{"formula": "Fe7Ga3", "sg": "C2/m", "xc": "PBEsol", "lowest optical-branch frequency at the BZ center (negative for an imaginary mode) [cm^-1]": 95.20}
{"formula": "Rh7Pt5", "sg": "C2/m", "xc": "PBEsol", "mean density of states in a window of roughly ±0.4 eV centred on E_F [states/eV per atom]": 1.536}